Calculated properties

Q: What does HSE06 hybrid DFT give for Sr2RuAgZn6 (C2/m)?
A: The enthalpy of formation is -0.12 eV atom⁻¹.

Q: What does DFT-LDA give for monoclinic Ag₇In₃ (C2/m, monoclinic) (remark: doubtful: it includes the strain energy of another functional's geometry)?
A: The enthalpy of formation is -0.04 eV atom⁻¹.

Task: estimate the DFT (PBEsol) result for cubic AlBiH₆ (Fm3̄m, cubic).
Answer: enthalpy of formation 0.29 eV atom⁻¹

Q: What does r²SCAN+D3(BJ)-ATM give for triclinic C₁₀H₆Cl₂AuI₄N₂ (P1̄, triclinic) (remark: doubtful: it includes the strain energy of another functional's geometry)?
A: The enthalpy of formation is -0.02 eV atom⁻¹.

Q: What does DFT (PBEsol) give for tetragonal Pt₆SnTa (P4/mmm, tetragonal)?
A: The enthalpy of formation is -0.55 eV atom⁻¹.

Q: What does HSE06 hybrid DFT give for triclinic AlGaHgSe₃Te (P1, triclinic)?
A: The enthalpy of formation is -0.65 eV atom⁻¹.

Task: estimate the PET-OMat-S (machine-learned potential) result for tetragonal Ba₅In (P4/mmm, tetragonal).
Answer: enthalpy of formation -0.15 eV atom⁻¹

Q: What does BEEF-vdW give for HfZrCoSi2 (I-4m2)?
A: The enthalpy of formation is -0.46 eV atom⁻¹.

Task: estimate the r2SCAN meta-GGA result for Ta3Si5Ge (C2).
Answer: enthalpy of formation -0.40 eV atom⁻¹

Q: What does HSE06 hybrid DFT give for orthorhombic CoCuRuTa (Pmmm, orthorhombic) (remark: doubtful: it includes the strain energy of another functional's geometry)?
A: The enthalpy of formation is -0.15 eV atom⁻¹.

Q: What does MS0 give for trigonal Co₄Fe₂MnPd₂ (P3m1, trigonal) (remark: doubtful: it includes the strain energy of another functional's geometry)?
A: The enthalpy of formation is -0.01 eV atom⁻¹.

Q: What does MACE-MPA-0 (machine-learned potential) give for orthorhombic GePdSiTi (Pmn2₁, orthorhombic) (remark: doubtful: it relaxed to a cell whose proportions differ from the given one's by over 8%)?
A: The enthalpy of formation is -0.43 eV atom⁻¹.